First-principles data

## (101) surface of α-cristobalite SiO$_{2}$ with 4.9 Q³ silanols/nm², band of the O-H stretch of weakly hydrogen-bonded OH bonded to Si (the higher in wavenumber of 2 such; one mode per cell) at the reacting site before the step O-SiMe3* + AlMe2(OiPr) → O-AlMe(OiPr)* + SiMe4 (earlier: SiMe3(NMe2) binds at O-H and loses NMe2 as HNMe2), cell covering 1.6 square nanometres
r2SCAN+rVV10 results
d$_{avg}$ of the bonds involved in the stretching mode: 0.964 Å
Cartesian force constant of the bonded pair projected onto the bond axis: 48.9 eV/Å²
H-bond contact distance between H and O: 2.42 Å